DFT results

Q: What does r2SCAN+rVV10 give for one Cd atom on free-standing graphene with a single C vacancy whose 3 rim atoms are replaced by N (where it lands)?
A: The net atomic charge of Cd from Bader analysis is 0.64 e, the μ_Cd (Hirshfeld) is 0.81 μ_B, the total spin magnetic moment is 1 μ_B and the shortest Cd-N distance is 2.30 Å.

Q: What does r2SCAN give for Cd on In's site at the intrinsic stacking fault on (111) in InP [F-43m] (charge -1)?
A: The Bader charge on Cd at the site closest to the fault plane is 0.65 e, the d_NN(Cd), site closest to fault plane is 2.564 Å, the net atomic charge of Cd from Bader analysis, far from the fault is 0.64 e and the d_NN(Cd) far from the fault is 2.559 Å.

Task: estimate the r2SCAN result for Cd on Ga's site at the inversion domain boundary of the type IDB* on (10-10) in GaN [P63mc] (charge -1).
Answer: Bader charge on Cd at the site closest to the fault plane 1.00 e, d_NN(Cd), site closest to fault plane 2.144 Å, net atomic charge of Cd from Bader analysis, far from the fault 1.00 e and d_NN(Cd) far from the fault 2.175 Å